First-principles data

Q: What does LDA give for Hf2PdTe6 (space group R-3)?
A: The volume is 26.9 Å^3/atom.

Task: estimate the PET-OMat-S (machine-learned potential) result for ordered NaSe0.5S0.5 (space group P63mc).
Answer: volume 24.3 Å^3/atom

Q: What does PET-OMAD-S+D3(BJ) (machine-learned potential) give for CaZn2PI3 (space group Pm)?
A: The volume is 29.0 Å^3/atom.

Task: estimate the vdW-DF2 result for Sr2ZnAl (space group R3m).
Answer: volume 36.9 Å^3/atom